DFT results

compound & space group & system & method & distance from Mg to its nearest atom (in the bulk, charge 0) [Å] & Löwdin charge of Mg (in the bulk, charge 0) [e] & relaxation volume (in the bulk, charge 0) [Å³] \\
\hline
ZnS & F-43m & Mg substituting for Zn at an undissociated screw dislocation, Burgers vector 1/2⟨110⟩, line along ⟨110⟩, core structure: shuffle set, in the middle of a six-membered ring, one defect per 15.2 Å of line & r2SCAN & 2.42 & 1.45 & 5.9 \\